Calculated properties

- NbTiIr4 [F-43m], on the lattice of ZrTiIr4: revPBE electronic DOS in a window of about ±0.2 eV centered on the Fermi energy 1.367 states/eV per atom
- delta′-NbN: PBEsol electronic DOS in a window of about ±0.2 eV centered on the Fermi energy 0.310 states/eV per atom, mean Fermi speed 4.188 10⁵ m/s